{"compound": "Pt4Hf3Si4", "space_group": "C2/m", "system": "Ga atom occupying a Si lattice site (next to 3 Hf and 6 Pt), site fraction 1/12", "method": "r2SCAN", "average DOS within approximately ±0.4 eV of the Fermi level [states/eV per atom]": 0.308}
{"compound": "SnAuZr4C2", "space_group": "P-6m2", "system": "Pd atom occupying an Au lattice site, site fraction 1/4", "method": "PBEsol", "average DOS within approximately ±0.4 eV of the Fermi level [states/eV per atom]": 0.513}
{"compound": "CuAu2Pd5", "space_group": "Pbam", "method": "r2SCAN", "average DOS within approximately ±0.4 eV of the Fermi level [states/eV per atom]": 0.980}
{"compound": "ZrHf2Mg", "space_group": "P4mm", "system": "In atom occupying a Mg lattice site, site fraction 1/9", "method": "TM", "average DOS within approximately ±0.4 eV of the Fermi level [states/eV per atom]": 0.922}